According to DFT-r2SCAN, the Se(3d) photoemission peak of skippenite (Bi2TeSe2) (space group R-3m) (reference: 2H-NbSe2, in space group 194) has a core-level binding energy referenced to the VBM of 53.05 eV, a core-level binding energy shift of -0.05 eV, a core-level binding energy shift due to initial-state effects of 0.03 eV and a BE shift due to core-hole screening of -0.08 eV.
According to DFT-r2SCAN, the P(2p) photoemission peak of cubic ordered GaAs0.75P0.25 (space group P-43m) (reference: CoP, in space group 62) has a core-level binding energy referenced to the VBM of 128.21 eV, a core-level binding energy shift of -1.29 eV, a core-level binding energy shift due to initial-state effects of -1.67 eV and a BE shift due to core-hole screening of 0.37 eV.
According to DFT-r2SCAN, the Ag(3d) photoemission peak of orthorhombic silver selenate (Ag2SeO4) (space group Fddd) (reference: silver, in space group 225) has a core-level binding energy referenced to the VBM of 366.81 eV, a core-level binding energy shift of -1.49 eV, a core-level binding energy shift due to initial-state effects of -3.27 eV and a BE shift due to core-hole screening of 1.77 eV.
At the DFT-HSE06 level, the In(3d5/2) photoemission peak of tetragonal thallium indium ditelluride (space group I4/mcm) shows a core-level binding energy referenced to the VBM of 441.76 eV.
At the r2SCAN+U level, the Fe(2p3/2) photoemission peak of R-phase bismuth ferrite shows a core-level binding energy referenced to the VBM of 711.35 eV.
According to DFT-HSE06, the As(3d5/2) photoemission peak of cubic Ga8BiAs7 (space group F-43m) has a core-level binding energy referenced to the VBM of 40.35 eV.
At the DFT-r2SCAN level, the Sb(3d) photoemission peak of wurtzite-derived Mg2SbN3 (reference: antimony, in space group 166) shows a core-level binding energy referenced to the VBM of 528.34 eV, a core-level binding energy shift of 0.14 eV, a core-level binding energy shift due to initial-state effects of -1.24 eV and a BE shift due to core-hole screening of 1.39 eV.
According to r2SCAN+U, the Co(2p3/2) photoemission peak of monoclinic CoFeP4O12 (space group C2/c) has a core-level binding energy referenced to the VBM of 781.25 eV.
At the DFT-r2SCAN level, the Al(2p) photoemission peak of monoclinic InAl2Sb3 (space group Cc) (reference: aluminium, in space group 225) shows a core-level binding energy referenced to the VBM of 72.92 eV, a core-level binding energy shift of 0.22 eV, a core-level binding energy shift due to initial-state effects of -0.15 eV and a BE shift due to core-hole screening of 0.36 eV.
At the DFT-r2SCAN level, the Se 3d core level of gamma-GaSe (space group R3m) (reference: 2H-NbSe2, in space group 194) shows a core-level binding energy referenced to the VBM of 54.25 eV, a core-level binding energy shift of 1.15 eV, a core-level binding energy shift due to initial-state effects of 0.52 eV and a BE shift due to core-hole screening of 0.63 eV.
At the DFT-HSE06 level, the Mo(3d5/2) photoemission peak of 2H-molybdenum disulphide shows a core-level binding energy referenced to the VBM of 227.59 eV.
According to DFT-HSE06, the O(1s) photoemission peak of palmierite-type strontium orthovanadate has a core-level binding energy referenced to the VBM of 526.32 eV.
At the DFT-r2SCAN level, the Te 3d core level of Mg3CdTe4 (space group P-43m) (reference: NiTe2, in space group 164) shows a core-level binding energy referenced to the VBM of 571.60 eV, a core-level binding energy shift of -1.02 eV, a core-level binding energy shift due to initial-state effects of -2.32 eV and a BE shift due to core-hole screening of 1.30 eV.
According to DFT-r2SCAN, the B(1s) photoemission peak of γ-boron (reference: ZrB2, in space group 191) has a core-level binding energy referenced to the VBM of 187.43 eV, a core-level binding energy shift of -0.47 eV, a core-level binding energy shift due to initial-state effects of -0.97 eV and a BE shift due to core-hole screening of 0.50 eV.
At the DFT-HSE06 level, the Ta(4f7/2) photoemission peak of orthorhombic strontium pyrotantalate (Sr2Ta2O7) (space group Cmcm) shows a core-level binding energy referenced to the VBM of 22.75 eV.
According to DFT-HSE06, the Ni(2p3/2) photoemission peak of K2NiF4-type La2NiO4 has a core-level binding energy referenced to the VBM of 851.19 eV.
According to DFT-r2SCAN, the O(1s) photoemission peak of β-magnesium pyrovanadate (reference: IrO2, in space group 136) has a core-level binding energy referenced to the VBM of 527.92 eV, a core-level binding energy shift of -2.08 eV, a core-level binding energy shift due to initial-state effects of -3.55 eV and a BE shift due to core-hole screening of 1.47 eV.
At the DFT-r2SCAN level, the Ta 4f core level of Aurivillius-phase SrBi2Ta2O9 (space group Cmc21) (reference: tantalum, in space group 229) shows a core-level binding energy referenced to the VBM of 23.49 eV, a core-level binding energy shift of 1.89 eV, a core-level binding energy shift due to initial-state effects of 0.14 eV and a BE shift due to core-hole screening of 1.75 eV.
According to r2SCAN+U, the F(1s) photoemission peak of rhombohedral chromium(III) fluoride (CrF3) (space group R-3c) has a core-level binding energy referenced to the VBM of 682.93 eV.
According to DFT-HSE06, the O 1s core level of α-cristobalite SiO2 (space group P41212) has a core-level binding energy referenced to the VBM of 528.10 eV.
At the r2SCAN+U level, the Sr 3d5/2 core level of Sr2Ti6O13 (space group C2/m) shows a core-level binding energy referenced to the VBM of 134.89 eV.
According to DFT-r2SCAN, the O(1s) photoemission peak of hexagonal Ba4Nb2O9 (space group P63/m) (reference: IrO2, in space group 136) has a core-level binding energy referenced to the VBM of 527.61 eV, a core-level binding energy shift of -2.39 eV, a core-level binding energy shift due to initial-state effects of -3.76 eV and a BE shift due to core-hole screening of 1.37 eV.
At the DFT-r2SCAN level, the Ge(3d) photoemission peak of cubic In7GeIrO8 (space group F-43m) (reference: germanium, in space group 227) shows a core-level binding energy referenced to the VBM of 29.72 eV, a core-level binding energy shift of 0.36 eV, a core-level binding energy shift due to initial-state effects of -0.36 eV and a BE shift due to core-hole screening of 0.73 eV.
At the DFT-HSE06 level, the Sn(3d5/2) photoemission peak of chalcopyrite zinc tin arsenide (space group I-42d) shows a core-level binding energy referenced to the VBM of 482.80 eV.